SrCaAu2Ga2 (No. 164), uniaxially strained by +1.5% along [1-100]; r2SCAN; mean transverse strain -0.466 %
K2NiF4-type Ca2SiO4 (I4/mmm), +0.8% uniaxial strain along [110]; r2SCAN; mean transverse strain -0.141 %